Computed values

r2SCAN+rVV10 with PBEsol's Born charges and ε∞ run on rutile TiO2 codoped with 2 Y_Ti and 1 Mo_Ti per 8 f.u., lowest arrangement found, stress-free, space group Imm2, the ideal rutile cell's axes a ≤ b, single domain at 0 K and fixed strain (remark: this method missed its lab check; the cell is polar, so this may be a frozen ferroelectric's response; undoped rutile TiO2 comes out much too soft) finished: mean static relative permittivity = 38.2, static κ along the a axis = 40.8, static dielectric tensor component εbb = 40.8, c-axis static dielectric constant = 33.2
HSE06-D3(BJ)//r2SCAN+rVV10 with a CCSD(T) cluster correction run on Si(111) with a monolayer of H (one on each outermost Si atom), etch step (*Si)Si(OH)3 + H2O(g) + H2O(g) → *SiH + H2O(g) + Si(OH)4(g) (H2O breaking the last Si-Si back bond, with a second H2O as the proton's relay; once the site has reacted with 2 H2O), 1.15 nm² cell (remark: not checked against measurements) finished: total adsorption energy of the two co-adsorbed reactants (negative for exothermic adsorption) = -0.90 eV
HSE06 ΔSCF on r2SCAN geometries run on a-InZnO (In:Zn = 5:1), nearest metal to an H on metal at interstitial H (charge -1) (remark: not checked against measurements; a learned potential made the glass; some sites include a lasting rearrangement of the glass; most sites probably have a lower form) finished: 1σ spread of the In 3d core-level binding-energy shift over 7 sites where that atom is In = 0.38 eV
r2SCAN meta-GGA run on amorphous oxide with a metal composition of In:Ga:Zn = 1:3:2, O atom (bonded to 1 In and 3 Zn; 3.99 Å from the defect) at interstitial H (charge +1; as a hydroxyl; nearest metals Zn at 2.4 Å, Zn at 2.5 Å, In at 2.6 Å, Zn at 2.7 Å and Zn at 3.0 Å) (remark: such values missed their lab check; a learned potential made the glass) finished: nuclear quadrupole coupling constant C_Q of ¹⁷O = -3.07 MHz, asymmetry parameter η of the electric field gradient tensor = 0.54
RPBE//r2SCAN+rVV10 run on clean (0001) facet of α-Al2O3, reaction Al* + SiCl4(g) → [1 Si in Al's place, with 1 Cl adsorbed]* + AlCl3(g) at a top Al atom (originally bonded to 3 O), 1.37 nm² cell (remark: not checked against measurements) finished: conversion reaction energy = -1.67 eV
a collision-limit estimate on r2SCAN-D4//PBE0-D3(BJ) with Lindemann falloff run on the gas-phase reaction Ir(C2H4)2Cp → Ir(C2H4)Cp + C2H4 (remark: not checked against measurements) finished: common logarithm of an upper bound to k in s⁻¹ at 300 °C, N2 bath gas at 100 Pa = -0.4
optB86b-vdW run on bilayer of WSSe (S-W-Se from the bottom) on MoSSe (S-Mo-Se from the bottom) in AbA AbA stacking, sites lettered from the bottom, anions in capitals, strained to a common lattice (remark: not checked against measurements; sensitive to the choice of valence shells) finished: E − E(AbA BcB) = 72.12 meV per unit cell, interlayer spacing d (between the facing atomic planes) = 3.718 Å
PBEsol ΔSCF on r2SCAN+rVV10 geometries run on bare amorphous InGaZnO4, C atom (bonded to H and 2 C, and to Ga of the surface) of intact adsorbed MgCp2, coverage 0.86 per nm² (remark: its lab check passed, but had no case like this; one small patch, and a learned potential made the glass; partly dissociated, with a bond stretched by over 18%; at best metastable, as a reacted form is lower) finished: C 1s core ionization energy (relative to the vacuum level of the surface with no adsorbate, calibrated using one experimental peak) = 289.48 eV